First-principles data

AlCl on RuAl(110) with mixed Al/Ru termination, 1.01 nm² of surface per periodic cell by optB88-vdW//rev-vdW-DF2 (remark: not checked against measurements; at best metastable in rev-vdW-DF2; a forced packing, past saturation) → mean adsorption energy per adsorbate (negative if bound) (12.8 per nm²) -2.12 eV